{"formula": "DyCrO4 zircon", "xc": "r2SCAN+U", "enthalpy of formation [eV atom⁻¹]": -2.81}
{"formula": "chalcopyrite ZnGeSb2(110) slab", "xc": "r²SCAN", "ionization potential (IP) [eV]": 4.74}